DFT results

With r2SCAN meta-GGA, we obtain for Ba3SrRh2O9 in P-3m1, no. 164 (P = 6 GPa) a near-Fermi-level density of states (DOS, window half-width ≈ 0.4 eV) of 0.303 states/eV per atom, a spin polarisation near the Fermi level of -90.12 % and a highest spin moment of any atom of 1.116 μ_B.